Calculated properties

hexagonal CaCo<sub>6</sub>Sb<sub>4</sub> in P-6m2, hexagonal / BLYP / DOS within ~0.4 eV of E<sub>F</sub> 0.924 states/eV per atom / spin polarization near the Fermi level -15.63 % / largest single-site spin moment (m<sub>max</sub>) 0.476 Bohr magnetons